Calculated properties

According to r²SCAN, GeSi15 (space group P1) has a shear modulus G of 68.0 GPa, a tensile modulus of 165 GPa, a ν of 0.21, a theoretical density of 2.52 g/cm3, an incompressibility K of 95.4 GPa and a universal anisotropic index of 0.22.
According to HSE, Sr2MnHfO6 (space group C2/m) has a maximum magnitude of the atomic-sphere moment μ(Mn) of 2.60 μB.
According to r2SCAN + spin-orbit coupling, cubic BiK<sub>2</sub>Cs (space group Fm-3m) has a valence-band spin-orbit splitting Δ<sub>SO</sub> of 1.51 eV, a spin-splitting energy ΔE (VB) of 0.00 meV, a linear-in-k valence-band spin-splitting parameter of 0.00 eV Å, a spin-orbit-induced spin splitting in the conduction band of 0.00 meV and a conduction-band spin-splitting coefficient α of 0.00 eV Å.
According to r2SCAN+rVV10, monoclinic RhFr<sub>4</sub>O<sub>4</sub> (space group C2/m) has an electric field gradient V<sub>zz</sub> at Rh of 11.8 ×10²¹ V/m², an EFG asymmetry (Rh) of 0.04, an electric field gradient V<sub>zz</sub> at O of -6.94 ×10²¹ V/m², an EFG asymmetry (O) of 0.06, an O quadrupolar coupling magnitude of 4.30 MHz and a position of the highest-frequency peak in the oxygen NQR spectrum of 1.29 MHz.